Compound, Symmetry, Functional, avg. mh* [mₑ]
NaLaHgSe3, "R3m, #160", "r2SCAN+rVV10, averaged at 300 K", 1.07
CsBiO2, "C2/c, #15", "r2SCAN, averaged at 300 K", 2.89
GeSb2Te4, "R3m, #160", "r2SCAN+D4, averaged at 300 K", 0.28
Sr2YSbO6, "R-3, #148", "r2SCAN, averaged at 300 K", 3.24
CaTiN2, "P4/nmm, #129", "r2SCAN, averaged at 300 K", 0.58
Sc3Ga5O12, "P2_1, #4", "r2SCAN, averaged at 300 K", 9.10
KAu, "Fm-3m, #225", "r2SCAN, averaged at 300 K", 2.69
Na2ZnGeO4, "Pc, #7", "r2SCAN, averaged at 300 K", 7.83
B3PS2, "R3m, #160", "r2SCAN+rVV10, averaged at 300 K", 0.54
Ca2H3Br, P-3m1, "r2SCAN+rVV10, averaged at 300 K", 0.28
TlHS, "Cmc2_1, #36", "r2SCAN, averaged at 300 K", 0.49
CsGeIBr2, Amm2, "r2SCAN+rVV10, averaged at 300 K", 0.12
ZrBrCl4, "P-1, #2", "r2SCAN, averaged at 300 K", 25.40
tetragonal BaSnF4, -, "r2SCAN+rVV10, averaged at 300 K", 2.51
PbGaI5, "P4/n, #85", "r2SCAN, averaged at 300 K", 0.63
Ba3P4, "Fdd2, #43", "r2SCAN+rVV10, averaged at 300 K", 0.96